crystal	symmetry	system	functional	result
monoclinic Pd$_{8}$ZnSb$_{2}$	#12	-	r2SCAN	average volume of palladium atoms by Bader partitioning 16.7 Å³; average volume of zinc atoms by Bader partitioning 11.3 Å³; average volume of antimony atoms by Bader partitioning 17.0 Å³
TaNbCrRu	P4mm	-	r2SCAN	calculated band gap E$_{g}$ 0.00 eV
Rb5SrNbP4	Cc	-	r²SCAN+rVV10 shifted to the HSE06 gap	calculated absorption onset relative to the band gap 0.26 eV; direct absorption onset at α = 10 μm⁻¹ 2.41 eV; direct absorption coefficient at 589 nm 3.3 per μm; ideal solar cell efficiency for a 0.5 μm thick absorber with direct absorption only 22.0 %
Ba2YPdO6	Fm-3m	-	r2SCAN	interband ε$_{2}$ at 3 eV 4.7; interband ε$_{2}$ at 5 eV 6.0
Sc2MnZnC	P4/mmm	-	r2SCAN	elastic stiffness constant C$_{11}$ 249 GPa; elastic stiffness constant C$_{12}$ 25.2 GPa; elastic stiffness constant C$_{13}$ 41.6 GPa; elastic stiffness constant C$_{33}$ 236 GPa; elastic stiffness constant C$_{44}$ 79.5 GPa; elastic stiffness constant C$_{66}$ 59.1 GPa
AuSn5P4	I4/mmm	-	r2SCAN	absorption cross section per unit volume of a small sphere in water from 400 to 700 nm 9.0 μm²/μm³; absorption cross section per unit volume of a small sphere in water from 700 to 1350 nm 3.0 μm²/μm³
trigonal Ni$_{2}$PdTe$_{6}$	#162	-	r²SCAN+rVV10	N_3d(E$_{F}$) of Ni in states/(eV·Ni atom) 0.51; N_4d(E$_{F}$) of Pd in states/(eV·Pd atom) 0.28; N_5s(E$_{F}$) of Te in states/(eV·Te atom) 0.028; N_5p(E$_{F}$) of Te in states/(eV·Te atom) 0.42
ZnIBr	Ima2	-	r²SCAN+rVV10	electron effective mass m* 0.61 m0
hexagonal Nb$_{4}$GeC$_{2}$Sb	#187	-	r2SCAN	volume 15.2 Å^3/atom
Ti4Rh2In5	P2/m	-	r2SCAN	number of 3d electrons per titanium atom in filled states 2.8; titanium 3d band centre (filled states only, Fermi level at zero) -1.88 eV; number of 4d electrons per rhodium atom in filled states 8.3; rhodium 4d band centre (filled states only, Fermi level at zero) -3.36 eV; number of 5s electrons per indium atom in filled states 1.1; indium 5s band centre (filled states only, Fermi level at zero) -5.99 eV
CuP10	P-1	-	r²SCAN+rVV10	bulk modulus B 29 GPa
triclinic Ca$_{3}$Mn$_{2}$SbO$_{9}$	#2	-	r²SCAN+U	net magnetic moment μ 0.47 Bohr magnetons per atom
monoclinic TlInS	#11	-	r²SCAN+rVV10	minimum In–S interatomic distance 2.63 angstrom; minimum Tl–S interatomic distance 2.93 angstrom
tetragonal Ba$_{2}$Sb$_{2}$Te	#139	121Sb Mössbauer spectrum	r²SCAN+rVV10	isomeric shift of Sb referred to InSb -1.24 mm/s; nuclear quadrupole coupling constant of antimony 22.36 mm/s; V$_{zz}$ at the Sb nucleus -51.0 ×10²¹ V/m²; EFG asymmetry (Sb) 0.00
orthorhombic Fr$_{2}$NaAlP$_{2}$	#72	-	r²SCAN+rVV10	calculated smallest valence-to-conduction band separation at the same k-point 1.92 eV; calculated E$_{g}$^SOC 1.70 eV; calculated minimum direct band gap with spin-orbit coupling 1.88 eV
orthorhombic YZn	#62	-	r2SCAN	elastic stiffness constant C$_{44}$ 43.7 GPa; elastic stiffness constant C$_{55}$ 18.1 GPa; elastic stiffness constant C$_{66}$ 52.0 GPa